Simulation summary

[r2SCAN+rVV10] monoclinic PtLi2S3 [No. 12]: S Bader charge = -0.79 e